First-principles data

formula	case	method	remark	result
InGaZnO4 in a low-density amorphous state at 4.75 g/cm³	O atom (of a hydroxyl; neighbours Ga at 2.04 Å (which has 5 O), In at 2.26 Å (5 O), In at 2.42 Å (6 O); H at 0.976 Å; 0.98 Å from the defect) at interstitial H (charge +1; as a hydroxyl; nearest metals Ga at 2.5 Å, In at 2.8 Å, In at 2.9 Å, In at 3.0 Å and In at 3.0 Å)	r2SCAN meta-GGA	such values missed their lab check; a learned potential made the glass; includes a lasting rearrangement of the glass	¹⁷O quadrupolar coupling constant C_Q -5.41 MHz; electric field gradient asymmetry parameter 0.44
amorphous InGaZnO_x (In/Ga/Zn molar ratio 10/1/1)	O atom (bonded to 3 In and 1 Ga; 3.48 Å from the defect) at an O vacancy (charge 0; the missing O was bonded to 3 In; nearest metals In at 1.9 Å, In at 2.0 Å, In at 2.3 Å, In at 3.5 Å and In at 3.8 Å)	LAK on r²SCAN geometries	such values missed their lab check; a learned potential made the glass; it may ionize in a larger cell; the sign means little, as η is near 1	¹⁷O quadrupolar coupling constant C_Q -1.71 MHz
amorphous In-Ga-Zn oxide (In:Ga:Zn = 5:1:6)	O atom (bonded to 2 In and 1 Zn; 3.80 Å from the defect) at an O vacancy (charge +2; the missing O was bonded to 2 In and 2 Zn; nearest metals Zn at 2.3 Å, In at 2.4 Å, Zn at 2.5 Å, In at 2.6 Å and Zn at 3.0 Å)	HSE06 on r²SCAN geometries	such values missed their lab check; a learned potential made the glass	¹⁷O quadrupolar coupling constant C_Q -2.85 MHz
amorphous InGaZnO_x (In/Ga/Zn molar ratio 1/3/2)	O atom (bonded to 1 In and 2 Ga; 2.65 Å from the defect) at an O vacancy holding two H (charge 0; as two H on metals; the missing O was bonded to 1 In, 1 Ga and 2 Zn; nearest metals Zn at 1.7 Å, Ga at 1.9 Å, Zn at 2.3 Å, In at 2.4 Å and Zn at 3.5 Å)	r2SCAN meta-GGA	such values missed their lab check; a learned potential made the glass	¹⁷O quadrupolar coupling constant C_Q 5.25 MHz; electric field gradient asymmetry parameter 0.63
amorphous InGaZnO_x (In/Ga/Zn molar ratio 1/2/1)	O atom (bonded to 2 In, 1 Ga and 1 Zn; 3.71 Å from the defect) at an O vacancy holding one H (charge -1; as H on metal; the missing O was bonded to 1 In and 2 Ga; nearest metals Ga at 1.9 Å, In at 2.5 Å, Ga at 2.7 Å, In at 3.0 Å and In at 3.6 Å)	HSE06 on r²SCAN geometries	such values missed their lab check; a learned potential made the glass; metals trap two of the electrons, and in HSE06 such forms are almost never as stable as charge +1; includes a lasting rearrangement of the glass	¹⁷O quadrupolar coupling constant C_Q 2.77 MHz
amorphous InGaZnO_x (In/Ga/Zn molar ratio 1/1/2)	O atom (bonded to 1 In, 1 Ga and 1 Zn; 3.19 Å from the defect) at an O vacancy holding one H (charge -1; as H on metal; the missing O was bonded to 1 In and 2 Zn; nearest metals Zn at 1.6 Å, Zn at 1.9 Å, In at 2.0 Å, Zn at 3.0 Å and Zn at 3.1 Å)	HSE06 on r²SCAN geometries	such values missed their lab check; a learned potential made the glass; it may ionize in a larger cell; metals trap two of the electrons, and in HSE06 such forms are almost never as stable as charge +1	¹⁷O quadrupolar coupling constant C_Q 4.51 MHz
amorphous InGaZnO_x (In/Ga/Zn molar ratio 1/1/4)	O atom (bonded to 4 Zn; 3.73 Å from the defect) at interstitial H (charge -1; as a hydroxyl; nearest metals Zn at 2.5 Å, Zn at 2.5 Å, Zn at 2.5 Å, Zn at 2.6 Å and Zn at 3.1 Å)	HSE06 on r²SCAN geometries	such values missed their lab check; a learned potential made the glass; metals trap two of the electrons, and in HSE06 such forms are almost never as stable as charge +1	¹⁷O quadrupolar coupling constant C_Q 2.36 MHz
a-In-Ga-O (cation ratio In:Ga = 3:1)	O atom (bonded to 2 In and 1 Ga; 3.15 Å from the defect) at an O vacancy (charge 0; the missing O was bonded to 2 In and 1 Ga; nearest metals Ga at 1.6 Å, In at 2.0 Å, In at 2.2 Å, Ga at 3.0 Å and In at 3.5 Å)	r2SCAN meta-GGA	such values missed their lab check; a learned potential made the glass; the sign means little, as η is near 1	¹⁷O quadrupolar coupling constant C_Q 4.58 MHz; electric field gradient asymmetry parameter 0.95
a-In-Zn-O (cation ratio In:Zn = 1:5)	O atom (bonded to 1 In and 3 Zn; 3.06 Å from the defect) at interstitial H (charge +1; as a hydroxyl; nearest metals Zn at 2.4 Å, Zn at 2.4 Å, Zn at 2.6 Å, Zn at 2.7 Å and Zn at 2.7 Å)	r2SCAN meta-GGA	such values missed their lab check; a learned potential made the glass	¹⁷O quadrupolar coupling constant C_Q 1.84 MHz; electric field gradient asymmetry parameter 0.43
amorphous InGaZnO_x (In/Ga/Zn molar ratio 2/2/1)	O atom (bonded to 3 Ga; 3.85 Å from the defect) at interstitial H (charge -1; as a hydroxyl; nearest metals Ga at 2.3 Å, In at 2.5 Å, In at 2.7 Å, In at 2.9 Å and Zn at 3.2 Å)	LAK on r²SCAN geometries	such values missed their lab check; a learned potential made the glass; metals trap two of the electrons, and in HSE06 such forms are almost never as stable as charge +1	¹⁷O quadrupolar coupling constant C_Q 5.42 MHz
a-In-Ga-O (cation ratio In:Ga = 1:5)	O atom (bonded to 3 Ga; 2.55 Å from the defect) at interstitial H (charge +1; as a hydroxyl; nearest metals Ga at 2.5 Å, Ga at 2.5 Å, Ga at 2.7 Å, Ga at 2.8 Å and Ga at 3.1 Å)	r2SCAN meta-GGA	such values missed their lab check; a learned potential made the glass	¹⁷O quadrupolar coupling constant C_Q 4.99 MHz; electric field gradient asymmetry parameter 0.27
a-Ga-Zn-O (cation ratio Ga:Zn = 2:1)	O atom (bonded to 2 Ga and 2 Zn; to 2 Ga and 1 Zn without the defect; 3.64 Å from the defect) at an O vacancy holding one H (charge -1; as H on metal; the missing O was bonded to 2 Ga and 1 Zn; nearest metals Ga at 1.3 Å, Ga at 2.0 Å, Zn at 2.1 Å, Ga at 3.1 Å and Ga at 3.3 Å)	HSE06 on r²SCAN geometries	such values missed their lab check; a learned potential made the glass; metals trap two of the electrons, and in HSE06 such forms are almost never as stable as charge +1	¹⁷O quadrupolar coupling constant C_Q 3.11 MHz
amorphous InGaZnO_x (In/Ga/Zn molar ratio 1/3/6)	O atom (of a hydroxyl; neighbours Ga at 1.99 Å (which has 4 O), Zn at 2.03 Å (4 O), Zn at 2.15 Å (4 O); H at 0.969 Å; 0.97 Å from the defect) at interstitial H (charge +1; as a hydroxyl; nearest metals Ga at 2.4 Å, Zn at 2.4 Å, Zn at 2.6 Å, Ga at 3.2 Å and Zn at 3.4 Å)	r2SCAN meta-GGA	such values missed their lab check; a learned potential made the glass	¹⁷O quadrupolar coupling constant C_Q -6.30 MHz; electric field gradient asymmetry parameter 0.37
amorphous In-Zn oxide (In:Zn = 1:3)	O atom (bonded to 3 In and 1 Zn; 2.56 Å from the defect) at an O vacancy (charge +2; the missing O was bonded to 1 In and 3 Zn; nearest metals Zn at 2.1 Å, In at 2.2 Å, Zn at 2.3 Å, Zn at 2.4 Å and In at 3.4 Å)	r2SCAN meta-GGA	such values missed their lab check; a learned potential made the glass; includes a lasting rearrangement of the glass	¹⁷O quadrupolar coupling constant C_Q -3.97 MHz; electric field gradient asymmetry parameter 0.76
amorphous In-Ga-Zn oxide (In:Ga:Zn = 5:1:3)	O atom (bonded to 1 In, 1 Ga and 2 Zn; 2.66 Å from the defect) at an O vacancy holding one H (charge +1; as H on metal; the missing O was bonded to 2 In, 1 Ga and 1 Zn; nearest metals Ga at 2.0 Å, In at 2.3 Å, In at 2.5 Å, Zn at 2.5 Å and In at 3.4 Å)	LAK on r²SCAN geometries	such values missed their lab check; a learned potential made the glass	¹⁷O quadrupolar coupling constant C_Q -2.44 MHz
amorphous In-Zn oxide (In:Zn = 1:1)	O atom (bonded to 3 In; 3.35 Å from the defect) at an O vacancy holding one H (charge -1; as H on metal; the missing O was bonded to 4 In; nearest metals In at 1.9 Å, In at 2.1 Å, In at 2.3 Å, In at 2.6 Å and Zn at 3.1 Å)	r2SCAN meta-GGA	such values missed their lab check; a learned potential made the glass; it may ionize in a larger cell; metals trap two of the electrons, and in HSE06 such forms are almost never as stable as charge +1	¹⁷O quadrupolar coupling constant C_Q 5.19 MHz; electric field gradient asymmetry parameter 0.54
amorphous InGaZnO_x (In/Ga/Zn molar ratio 3/1/2)	O atom (bonded to 2 In and 2 Zn at 1.90 to 2.24 Å), defect-free, quenched sample 2	r²SCAN with semicore states	such values missed their lab check; a learned potential made the glass	¹⁷O quadrupolar coupling constant C_Q -1.84 MHz
amorphous Ga-Zn oxide (Ga:Zn = 1:2)	O atom (bonded to 1 Ga and 2 Zn; 2.97 Å from the defect) at an O vacancy holding two H (charge 0; as two H on metals; the missing O was bonded to 1 Ga and 3 Zn; nearest metals Zn at 1.6 Å, Ga at 1.9 Å, Zn at 1.9 Å, Zn at 3.0 Å and Zn at 3.2 Å)	HSE06 on r²SCAN geometries	such values missed their lab check; a learned potential made the glass; the sign means little, as η is near 1	¹⁷O quadrupolar coupling constant C_Q 4.95 MHz
amorphous InGaZnO_x (In/Ga/Zn molar ratio 2/1/1)	O atom (bonded to 1 In, 1 Ga and 1 Zn; to 2 In, 1 Ga and 1 Zn without the defect; 3.01 Å from the defect) at an O vacancy (charge +2; the missing O was bonded to 2 In and 1 Ga; nearest metals In at 2.2 Å, Ga at 2.7 Å, Zn at 2.7 Å, In at 2.7 Å and Zn at 3.0 Å)	r2SCAN meta-GGA	such values missed their lab check; a learned potential made the glass; the sign means little, as η is near 1	¹⁷O quadrupolar coupling constant C_Q 3.93 MHz; electric field gradient asymmetry parameter 0.99
a-Ga-Zn-O (cation ratio Ga:Zn = 5:1)	O atom (bonded to 3 Ga; 2.83 Å from the defect) at interstitial H (charge -1; as a hydroxyl; nearest metals Zn at 2.4 Å, Ga at 2.4 Å, Ga at 2.9 Å, Ga at 3.1 Å and Ga at 3.6 Å)	HSE06 on r²SCAN geometries	such values missed their lab check; a learned potential made the glass; metals trap two of the electrons, and in HSE06 such forms are almost never as stable as charge +1; includes a lasting rearrangement of the glass	¹⁷O quadrupolar coupling constant C_Q 6.01 MHz
amorphous In-Ga oxide (In:Ga = 2:1)	O atom (bonded to 2 In and 2 Ga at 1.89 to 2.47 Å), defect-free, quenched sample 1	LAK on r²SCAN geometries	such values missed their lab check; a learned potential made the glass; the sign means little, as η is near 1	¹⁷O quadrupolar coupling constant C_Q -2.19 MHz
amorphous In-Ga-Zn oxide (In:Ga:Zn = 3:1:1)	O atom (bonded to 3 In at 2.04 to 2.08 Å), defect-free, quenched sample 1	r2SCAN meta-GGA	such values missed their lab check; a learned potential made the glass	¹⁷O quadrupolar coupling constant C_Q 4.04 MHz; electric field gradient asymmetry parameter 0.35
In2O3 (amorphous)	O atom (bonded to 3 In; 1.66 Å from the defect) at interstitial H (charge -1; as a hydroxyl; nearest metals In at 2.6 Å, In at 2.7 Å, In at 2.8 Å, In at 2.9 Å and In at 2.9 Å)	LAK on r²SCAN geometries	such values missed their lab check; a learned potential made the glass; it may ionize in a larger cell; metals trap two of the electrons, and in HSE06 such forms are almost never as stable as charge +1; includes a lasting rearrangement of the glass	¹⁷O quadrupolar coupling constant C_Q 3.47 MHz
amorphous In-Ga-Zn oxide (In:Ga:Zn = 2:3:1)	O atom (bonded to 3 In and 1 Ga; to 2 In and 1 Ga without the defect; 2.85 Å from the defect) at an O vacancy (charge 0; the missing O was bonded to 1 In and 2 Ga; nearest metals In at 1.4 Å, Ga at 2.0 Å, Ga at 2.5 Å, Zn at 3.5 Å and Ga at 3.5 Å)	HSE06 on r²SCAN geometries	such values missed their lab check; a learned potential made the glass	¹⁷O quadrupolar coupling constant C_Q 4.78 MHz
a-In-Zn-O (cation ratio In:Zn = 5:1)	O atom (bonded to 3 In; 3.49 Å from the defect) at interstitial H (charge +1; as a hydroxyl; nearest metals In at 2.4 Å, Zn at 2.5 Å, In at 2.6 Å, Zn at 2.9 Å and In at 3.2 Å)	HSE06 on r²SCAN geometries	such values missed their lab check; a learned potential made the glass	¹⁷O quadrupolar coupling constant C_Q 4.77 MHz
a-In-Ga-O (cation ratio In:Ga = 1:1)	O atom (bonded to 1 In and 2 Ga; 3.51 Å from the defect) at an O vacancy (charge 0; the missing O was bonded to 3 In and 1 Ga; nearest metals Ga at 1.8 Å, In at 1.8 Å, In at 2.2 Å, In at 2.5 Å and Ga at 3.3 Å)	LAK on r²SCAN geometries	such values missed their lab check; a learned potential made the glass	¹⁷O quadrupolar coupling constant C_Q 5.27 MHz
amorphous InGaZnO_x (In/Ga/Zn molar ratio 3/2/1)	O atom (bonded to 1 In, 2 Ga and 1 Zn at 1.89 to 2.56 Å), defect-free, quenched sample 1	r2SCAN meta-GGA	such values missed their lab check; a learned potential made the glass	¹⁷O quadrupolar coupling constant C_Q 4.55 MHz; electric field gradient asymmetry parameter 0.37
amorphous In-Ga-Zn oxide (In:Ga:Zn = 4:2:3)	O atom (bonded to 1 In, 1 Ga and 2 Zn; 2.70 Å from the defect) at interstitial H (charge -1; as H on metal; nearest metals In at 1.8 Å, In at 2.2 Å, Zn at 2.4 Å, In at 2.5 Å and In at 3.1 Å)	r2SCAN meta-GGA	such values missed their lab check; a learned potential made the glass; usually not the lowest form at this charge	¹⁷O quadrupolar coupling constant C_Q -2.17 MHz; electric field gradient asymmetry parameter 0.70
amorphous InGaZnO_x (In/Ga/Zn molar ratio 2/1/3)	O atom (bonded to 1 Ga and 3 Zn; 3.02 Å from the defect) at an O vacancy holding two H (charge +2; as one H on metal and a hydroxyl; the missing O was bonded to 1 In and 2 Zn; nearest metals Zn at 1.9 Å, In at 2.2 Å, Zn at 2.4 Å, In at 3.1 Å and Zn at 3.6 Å)	HSE06 on r²SCAN geometries	such values missed their lab check; a learned potential made the glass	¹⁷O quadrupolar coupling constant C_Q 3.36 MHz